DFT results

Q: What does hybrid DFT (HSE06) give for Co₃CuLiO₈ in C2/m, #12?
A: The calculated Eg is 0.68 eV.